First-principles data

We ran LDA (VWN) on a (0001) slab of hcp Pb (#194) (14.6-Å-thick slab) and found that its mean density of states in a window of roughly ±0.2 eV centred on EF is 0.674 states/eV per atom.

When the (100) surface of D023-ZrGa3 (I4/mmm) (10.0 Å film) is calculated with WC, the mean density of states in a window of roughly ±0.2 eV centred on EF is 0.396 states/eV per atom.

We ran GGA-PBEsol on the (100) surface of Fe3PtNi2 (C2/m) (15.3 Å film) and found that its mean density of states in a window of roughly ±0.2 eV centred on EF is 0.749 states/eV per atom, its spin polarisation near the Fermi level is -48.76 % and its maximum local spin moment is 2.979 Bohr magnetons.

When a thin film exposing the (010) face of Pd3P (around 7 Å in thickness) is calculated with r2SCAN+SOC, the mean density of states in a window of roughly ±0.2 eV centred on EF is 0.339 states/eV per atom.

When a (11-20) slab of NaCu4Sb2 (#166) (4.3-Å-thick slab) is calculated with GGA-PBE, the mean density of states in a window of roughly ±0.2 eV centred on EF is 0.359 states/eV per atom.

We ran RPBE on a thin film exposing the (001) face of Pt2Ni3Cu (~12 Å thick ({101} of the parent tetragonal lattice), outermost Ni replaced by Pd) (remark: doubtful) and found that its mean density of states in a window of roughly ±0.2 eV centred on EF is 1.470 states/eV per atom.

When a (100) slab of PtNiSi2 (#31) (3.5-Å-thick slab) is calculated with GGA-PBEsol, the mean density of states in a window of roughly ±0.2 eV centred on EF is 0.532 states/eV per atom.

We ran PBEsol+D3(BJ) on a (100) slab of AgInCuSn (#31) (6.2-Å-thick slab) (remark: doubtful) and found that its mean density of states in a window of roughly ±0.2 eV centred on EF is 0.445 states/eV per atom.

When a (100) slab of WMo (#65) (6.3-Å-thick slab) is calculated with GGA-PBEsol, the mean density of states in a window of roughly ±0.2 eV centred on EF is 1.255 states/eV per atom.

When a (110) slab of rocksalt InP (3.9-Å-thick slab) is calculated with revPBE, the mean density of states in a window of roughly ±0.2 eV centred on EF is 0.226 states/eV per atom.

When CoCu2 (#164) is calculated with WC, the mean density of states in a window of roughly ±0.2 eV centred on EF is 0.788 states/eV per atom, the average Fermi velocity is 3.956 10⁵ m/s, the spin polarisation near the Fermi level is -56.38 % and the maximum local spin moment is 1.614 Bohr magnetons.

We ran r²SCAN on a (11-20) slab of L1₁-ordered PtCu (8.2-Å-thick slab) and found that its mean density of states in a window of roughly ±0.2 eV centred on EF is 0.784 states/eV per atom.

We ran revPBE on a (11-20) slab of NbAlMo (#156) (6.8-Å-thick slab) and found that its mean density of states in a window of roughly ±0.2 eV centred on EF is 0.797 states/eV per atom.

When a (111) slab of Fe (#225) (17.7-Å-thick slab) is calculated with GGA-PBEsol (remark: doubtful), the mean density of states in a window of roughly ±0.2 eV centred on EF is 1.805 states/eV per atom.

We ran optB86b-vdW on a (100) film of IrSi (about 8 Å thick, with Al for the outermost Si) and found that its mean density of states in a window of roughly ±0.2 eV centred on EF is 0.600 states/eV per atom.

When AgIn (C2/m) is calculated with GGA-PBEsol, the mean density of states in a window of roughly ±0.2 eV centred on EF is 0.317 states/eV per atom and the average Fermi velocity is 12.10 10⁵ m/s.

When a (001) slab of Al2Cu (#71) (8.3-Å-thick slab) is calculated with GGA-PBEsol, the mean density of states in a window of roughly ±0.2 eV centred on EF is 0.274 states/eV per atom.

When a (110) slab of WMoSi4 (#123) (6.8-Å-thick slab) is calculated with DFT-LDA, the mean density of states in a window of roughly ±0.2 eV centred on EF is 0.618 states/eV per atom.

We ran r2SCAN+rVV10 on the (010) surface of TiMo2 (Fmmm) (6.9 Å film) and found that its mean density of states in a window of roughly ±0.2 eV centred on EF is 1.278 states/eV per atom.

We ran r²SCAN on the (110) surface of CsCl-type SiRu (Pm-3m) (10.3 Å film) and found that its mean density of states in a window of roughly ±0.2 eV centred on EF is 0.299 states/eV per atom.

We ran GGA-PBE on a (110) slab of MoAs (#109) (4.7-Å-thick slab) and found that its mean density of states in a window of roughly ±0.2 eV centred on EF is 0.788 states/eV per atom.

When a (111) slab of CuAl3 (#221) (9.0-Å-thick slab) is calculated with DFT-LDA, the mean density of states in a window of roughly ±0.2 eV centred on EF is 0.383 states/eV per atom.

We ran PBE+D3(BJ) on an ultrathin sheet of NbMoS4 (#8) (thickness of 2 layers) and found that its mean density of states in a window of roughly ±0.2 eV centred on EF is 0.522 states/eV per atom.

We ran GGA-PBEsol on a (001) slab of B1 GdN (14.8-Å-thick slab) and found that its mean density of states in a window of roughly ±0.2 eV centred on EF is 0.027 states/eV per atom, its spin polarisation near the Fermi level is 65.84 % and its maximum local spin moment is 6.811 Bohr magnetons.

When a (11-20) slab of Co2AsI (#187) (7.2-Å-thick slab) is calculated with GGA-PBE, the mean density of states in a window of roughly ±0.2 eV centred on EF is 1.214 states/eV per atom.

When a (001) slab of delta′-Ti2N (11.0-Å-thick slab) is calculated with DFT-LDA, the mean density of states in a window of roughly ±0.2 eV centred on EF is 0.606 states/eV per atom.

We ran r2SCAN+rVV10 on a thin film exposing the (010) face of IrNiSi2 (thickness: approx. 12 Å, indexing: ordered cell, substitution: Pd for outermost Ir) and found that its mean density of states in a window of roughly ±0.2 eV centred on EF is 0.351 states/eV per atom.

When a (110) slab of half-Heusler YAuPb (7.1-Å-thick slab) is calculated with r²SCAN, the mean density of states in a window of roughly ±0.2 eV centred on EF is 0.854 states/eV per atom.

When a (010) slab of NbWSi4 (#11) (4.6-Å-thick slab) is calculated with GGA-PBE, the mean density of states in a window of roughly ±0.2 eV centred on EF is 0.765 states/eV per atom.

When an ultrathin sheet of Hf2SSe2Te (#6) (thickness of 2 layers) is calculated with PBE+D3(BJ) (remark: doubtful), the mean density of states in a window of roughly ±0.2 eV centred on EF is 0.100 states/eV per atom.

When a (110) slab of rocksalt TaC (9.5-Å-thick slab) is calculated with GGA-PBEsol, the mean density of states in a window of roughly ±0.2 eV centred on EF is 0.381 states/eV per atom.

We ran GGA-PBEsol on CaBi2 (#63) and found that its mean density of states in a window of roughly ±0.2 eV centred on EF is 0.377 states/eV per atom.